First-principles data

Q: What does r2SCAN (our DFT code, on a learned potential's structure, mesh ang: 32) give for the Ru (10-15) GB with C_i (site 1) + C_i (site 2) + O_Ru (tight site)?
A: The segregation energy normalized by the number of defects is -1.37 eV and the grain boundary energy is -0.0384 J/m^2.

Task: estimate the PET-MAD (a learned potential, grain ang: 16, relaxed ang: 12) result for W Σ7(123) GB + O_W (roomy site).
Answer: segregation energy normalized by the number of defects -3.75 eV and excess volume 0.574 Å

Q: What does the mean of r2SCAN and BEEF-vdW give for O adsorbed on monolayer Re on Ru/Pt(111) under +1.5% strain?
A: The O chemisorption energy at 1/4 ML is -3.70 eV, the differential Ead of O (θ from 1/4 to 1/2 ML) is -3.61 eV and the swap energy of the two topmost layers of the oxygen-covered surface is 0.042 eV per atom.

Task: estimate the PET-MAD (a learned potential) result for a Σ5(310) grain boundary in molybdenum with sulfur atoms occupying interstices 1 and 3.
Answer: segregation energy normalized by the number of defects -2.13 eV, grain boundary energy -2.70 J/m^2 and excess volume 1.78 Å

Task: estimate the PET-MAD (a learned potential) result for a Σ3 twist (110) grain boundary in Mo with O in hole 1 and O in hole 2 and O for its roomy atom.
Answer: segregation energy normalized by the number of defects -2.37 eV and excess volume 1.10 Å

Task: estimate the PET-MAD (a learned potential) result for S hopping along Ge(for Si³⁺)-Te(for O)-Si⁴⁺ at a Si(111)/SiO2 interface, model C (across 8: Si-O-Si 132°).
Answer: net energy change on hopping -1.45 eV and diffusion barrier 0.457 eV

Task: estimate the PET-MAD (a learned potential) result for O hopping along Si³⁺-BH(for O)-Ge(for Si⁴⁺) at a Si(110)/SiO2 interface, model D (across 32: Si-O-Si 178°).
Answer: E_form vs. the atom in crystalline Si -1.43 eV and net energy change on hopping 1.31 eV

Q: What does r2SCAN (VASP, relaxed) give for the Ga impurity occupying Si site 5 in the amorphous Ti0.50Si0.50 contact film on Si (sample 9, neighbouring atoms: 7 Ti and 1 Si)?
A: The E_seg (bulk → site) is -0.589 eV, the change in n-type Schottky barrier height is 0.00384 eV and the dopant-induced volume change ΔV is 1.68 Å3.

Q: What does PET-MAD (a learned potential) give for a Σ3(112) grain boundary in W with P in hole 1 and S for its roomy atom and S for its tight atom, in a 3-fold cell?
A: The segregation energy normalized by the number of defects is -1.26 eV and the excess volume is 1.17 Å.

Task: estimate the LDA (CP2K, on a learned potential's structure) result for the Ru grain boundary on (10-11) with its tightly packed Ru atom replaced by F.
Answer: specific resistance 0.4718 fΩ m²

Q: What does DFT (r2SCAN) give for the Ru (11-24) grain boundary with C at interstitial site 3?
A: The segregation energy normalized by the number of defects is -0.399 eV, the grain boundary energy is 1.74 J/m^2, the excess volume is 0.546 Å and the specific resistance is 0.6552 fΩ m².

Task: estimate the a tunnelling model on r2SCAN (VASP, relaxed) result for the C dopant occupying void site 1, surrounded by 3 Ti and 1 Ge atoms, in the film of amorphous-Ti0.50Ge0.50-on-Ge contact sample 2.
Answer: base-10 logarithm of the contact resistivity in Ω·cm² -9.28

Q: What does PET-MAD (a learned potential, unrelaxed) give for the Sb impurity occupying Si site 2 in atomic plane 1 of an amorphous Ti0.33(Si,Ge)0.67 contact to Si0.5Ge0.5 (sample 4, neighbouring atoms: 2 Ti, 2 Ge and 2 Si)?
A: The E_seg (bulk → site) is -0.224 eV.

Task: estimate the PET-MAD (a learned potential) result for the Cu Σ27(115) GB with a compressed-site vacancy (3× supercell).
Answer: segregation energy normalized by the number of defects -0.43 eV, grain boundary energy 1.02 J/m^2 and excess volume 0.264 Å

Q: What does BEEF-vdW (VASP) give for oxygen on the (111) face of iridium subjected to +2% strain?
A: The O chemisorption energy at 1/4 ML is -1.45 eV, the differential Ead of O (θ from 1/4 to 1/2 ML) is -1.28 eV, the E_ads(O) from 1/2 to 1 ML is -0.548 eV and the work function at 1/4 ML relative to the clean surface is 0.44 eV.

Q: What does r2SCAN (VASP, relaxed) give for In for Si in plane 2 (site 1, with 4 Si as neighbours) at a contact of amorphous Ti0.33Si0.67 on Si, sample 3?
A: The E_seg (bulk → site) is -0.688 eV, the change in n-type Schottky barrier height is 0.110 eV and the dopant-induced volume change ΔV is 0.678 Å3.

Q: What does PET-MAD (a learned potential, unrelaxed) give for the S impurity occupying Ge site 3 in the amorphous Ti0.50Ge0.50 contact film on Ge (sample 4, neighbouring atoms: 1 Ti and 4 Ge)?
A: The E_seg (bulk → site) is -1.28 eV.

Q: What does PET-MAD (a learned potential) give for P migration along the O–Si⁴⁺–O path at a thick Si(001)/SiO2 interface under +4.0% strain (model F, around site 3, Si–O–Si angles 122° and 130°)?
A: The E_form vs. the atom in crystalline Si is 4.05 eV and the net energy change on hopping is -1.54 eV.

Task: estimate the the mean of r2SCAN and BEEF-vdW result for O2 on 1/4 ML O/Ru(0001).
Answer: E_act (O2 diss.) 0.00 eV, E_ads(O2, dissociative) -4.30 eV and φ of the starting surface before O2 is added 5.36 eV

Q: What does r2SCAN (our DFT code, unrelaxed, k points: 4) give for P_Si at the a-Co0.50Si0.50/Si contact (plane 5, site 1, 4 Si neighbours, sample 1)?
A: The E_seg (bulk → site) is -0.587 eV and the change in n-type Schottky barrier height is -0.854 eV.

Q: What does PET-MAD (a learned potential) give for Ga hop along O–Sc–O (Sc for Si⁴⁺, Si(110)/SiO2 interface, model C, around site 2, θ(Si–O–Si) = 123°, 140°)?
A: The net energy change on hopping is 0.582 eV and the diffusion barrier is 0.604 eV.

Task: estimate the PET-MAD (a learned potential) result for O* on the Ag(111)-supported Pd monolayer with -3% applied strain.
Answer: O chemisorption energy at 1/4 ML -2.20 eV, differential Ead of O (θ from 1/4 to 1/2 ML) -1.48 eV, E_ads(O) from 1/2 to 1 ML -0.124 eV and perpendicular stretch frequency ν⊥ of O adatoms at 1/4 ML 429 cm^-1

Task: estimate the r2SCAN (VASP, relaxed) result for substitutional Se on Si site 3 (6 Ti and 2 Si neighbors) in layer 1 of the a-Ti0.50Si0.50/Si interface (sample 11).
Answer: E_seg (bulk → site) -2.17 eV, change in n-type Schottky barrier height -0.029 eV and dopant-induced volume change ΔV 3.11 Å3

Task: estimate the PET-MAD (a learned potential) result for a Σ17(410) grain boundary in Cu with S at interstitial site 1.
Answer: segregation energy normalized by the number of defects -0.575 eV, grain boundary energy 0.607 J/m^2 and excess volume 0.816 Å

Task: estimate the PET-MAD (a learned potential) result for a Σ7 twist (111) grain boundary in Cu with P for its tight atom.
Answer: segregation energy normalized by the number of defects -0.119 eV, grain boundary energy 0.321 J/m^2 and excess volume 0.427 Å

Q: What does DFT (r2SCAN) give for the amorphous Ti0.50(Si,Ge)0.50 contact to Si0.5Ge0.5 with Ga replacing Ge in the film (wide sample 4, site 15, neighbouring atoms 5 Ti, 2 Ge and 2 Si)?
A: The dopant-induced volume change ΔV is -1.48 Å3, the energy change remaining after removal of the dopant is 3e-05 eV and the unrecovered volume change after removing the dopant (magnitude) is 0.00053 Å3.

Task: estimate the HSE06+SOC result for Sb_Si at the a-Co0.50Si0.50/Si contact (plane 3, site 1, 4 Si neighbours, sample 2).
Answer: E_seg (bulk → site) -0.871 eV and change in n-type Schottky barrier height -0.737 eV

Q: What does r2SCAN (VASP, on a learned potential's structure) give for C hopping along C(for Si²⁺)-C(for O)-C(for Si³⁺) at a Si(111)/SiO2 interface, model A (across 38: Si-O-Si 154°)?
A: The net energy change on hopping is -0.000800 eV and the diffusion barrier is 3.21 eV.

Q: What does r2SCAN (our DFT code, unrelaxed) give for As for Si in plane 2 (site 2, with 1 Ti and 4 Si as neighbours) at a contact of amorphous Ti0.50Si0.50 on Si, sample 26?
A: The E_seg (bulk → site) is -0.23 eV and the change in n-type Schottky barrier height is -0.138 eV.

Task: estimate the r2SCAN (our DFT code, relaxing) result for the Co Σ5(210) GB with F inserted into cavity 1.
Answer: segregation energy normalized by the number of defects -1.37 eV, grain boundary energy -0.127 J/m^2 and excess volume 0.948 Å

Q: What does r2SCAN (VASP) give for oxygen on the (111) face of palladium subjected to -3% strain?
A: The O chemisorption energy at 1/4 ML is -1.20 eV and the work function at 1/4 ML relative to the clean surface is 0.45 eV.

Task: estimate the r2SCAN (CP2K, relaxed, mesh: 1, test path: True) result for H hopping along O-Si⁴⁺-O at a Si(111)/SiO2 interface, model E (around 1: Si-O-Si 121° and 128°) at -1.5% strain with charge +1.
Answer: formation energy (references: atom in bulk crystalline Si, host with the same charge) -1.01 eV and diffusion barrier 0.962 eV